According to r2SCAN, an O atom (bonded to 2 Ga and 1 Zn at 1.80 to 1.99 Å) (the lower in coupling of 2 such) in amorphous oxide of Ga and Zn in the atomic ratio 2:1 (non-defective cell, melt-quench realization 3) (remark: such values missed their lab check; a learned potential made the glass) has a ¹⁷O quadrupole coupling C_Q (eQV_zz/h) of -5.00 MHz and an EFG asymmetry parameter η of 0.86.
According to rev-vdW-DF2, the reaction Ir(MeCp)(cod)* → Ir(cod)* + (MeCp)* on Ir(211) precovered with 7.7 NH per nm² (1.82 nm² cell, cod: 1,5-cyclooctadiene) (remark: this method missed its lab check on clean surfaces' barriers) has an activation energy from the adsorbed reactant of 0.75 eV.
According to ωB97M-V/C-PCM//B3LYP-D4, the Si-C bond-breaking step in wet etching of low-k SiCOH (modeled by the Si(OSiH₃)₂(OH)-CH₃ cluster) by H₃PO₄ in water (microsolvated by 3 extra waters, 1 mol/L etchant, associative route, not the most favorable path found) (remark: this method missed its lab check) has a Δ‡G at 25 °C (greatest increase from the reactants or any preceding local minimum) of 198.1 kJ mol⁻¹.
According to HSE06 ΔSCF on r²SCAN+rVV10 geometries, an N atom (in a molecule with no bond to the surface; bonded to 2 C and Si; one of 2 alike) of intact adsorbed SiH(NMe2)3 on SiO₂(101) (α-cristobalite, single SiOH: 4.9 nm⁻²) (surface coverage 0.61 nm⁻²) (remark: not checked against measurements) has an E_B(N 1s) − E_B(N 1s, N bonded to 2 C and Si in gas-phase SiH(NMe2)3) of -0.02 eV.
According to LAK on r²SCAN geometries, an O atom (bonded to 3 Ga; 2.63 Å from the defect) at interstitial H (charge -1; as H on metal; nearest metals Zn at 1.6 Å, Ga at 1.8 Å, Ga at 2.4 Å, Ga at 2.8 Å and Ga at 2.9 Å) in In-Ga-Zn oxide (amorphous, 1:4:1 metal atomic ratio) (remark: such values missed their lab check; a learned potential made the glass; usually not the lowest form at this charge; includes a lasting rearrangement of the glass) has a ¹⁷O quadrupole coupling C_Q (eQV_zz/h) of 6.10 MHz.
At the RPBE on r²SCAN+rVV10 geometries level, Pb single atom + V_Te(top) + V_Te(bottom), same column, in free-standing 1H-MoTe₂ monolayer (remark: not checked against measurements; leaving the opening costs more) shows a ΔE‡ for passage through the sheet, relative to the landing site of 1.24 eV.
According to ωB97M-V//ωB97X-D3(BJ), the gas-phase dissociative ionization e⁻ + Zr(NH2)2(NMe2)2 → Zr(NH2)2(NMe2) + NMe2⁺ (rearranged) + 2 e⁻ (remark: not checked against measurements) has a thermodynamic energy threshold E_thr at 0 K of 9.48 eV.
At the ωB97X-D3(BJ) level, gaseous MgCp2(NH3)⁺ (doublet, cation of: amminebis(cyclopentadienyl)magnesium) shows a Hirshfeld charge on Mg of 0.51 e, a least positive Hirshfeld charge on one cyclopentadienyl ligand of -0.12 e, a most positive Hirshfeld charge on one cyclopentadienyl ligand of 0.34 e, a Hirshfeld charge on the NH3 ligand of 0.27 e, a Hirshfeld spin population ρ_spin(Mg) of 0.02 and a lowest Hirshfeld spin population on one cyclopentadienyl ligand of 0.10.
At the rev-vdW-DF2 level, SiH₃SiH₂SiH₂ on Si-terminated C54 TiSi₂(111) with preadsorbed C₆H₆ (1.7 nm⁻²) (1.82 nm² surface supercell) (remark: this method missed its lab check on clean surfaces; an adsorbed state may be short-lived) shows a formation energy w.r.t. SiH₄(g) + H₂(g) of -0.98 eV.
According to r2SCAN, an O atom (bonded to 1 In, 1 Ga and 1 Zn; to 2 In, 1 Ga and 1 Zn without the defect; 3.43 Å from the defect) at an O vacancy with one H 4.4 Å away (charge -1; as H on metal; the missing O was bonded to 3 In; the metals nearest to the vacant site are In at 1.5 Å, In at 2.2 Å, Ga at 2.5 Å, In at 2.7 Å and In at 3.5 Å) in amorphous In-Ga-Zn oxide (In:Ga:Zn = 3:1:2) (remark: such values missed their lab check; a learned potential made the glass; it may ionize in a larger cell; metals trap two of the electrons, and in HSE06 such forms are almost never as stable as charge +1; includes a lasting rearrangement of the glass) has a ¹⁷O quadrupole coupling C_Q (eQV_zz/h) of 5.35 MHz and an EFG asymmetry parameter η of 0.71.
According to PBEsol on HSE06 geometries, the point defect Sc_La in hexagonal La₂O₃ (P-3m1) (charge +1, spin 1/2, about Cs symmetry, nucleus: Sc with 4 O at 1.99 to 2.02 Å, part of the defect, 3.15 Å from the atom with the most spin) (remark: not checked against measurements) has an eQV_zz/h at the ⁴⁵Sc nucleus of -29.4 MHz.
According to r2SCAN, an O atom (bonded to 1 In and 3 Zn; 3.00 Å from the defect) at interstitial H (charge -1; as H on metal; nearest metals In at 1.8 Å, Zn at 1.8 Å, Zn at 2.8 Å, Zn at 2.9 Å and Zn at 3.0 Å) in amorphous oxide of In and Zn in the atomic ratio 1:5 (remark: such values missed their lab check; a learned potential made the glass; usually not the lowest form at this charge) has a ¹⁷O quadrupole coupling C_Q (eQV_zz/h) of 2.11 MHz and an EFG asymmetry parameter η of 0.39.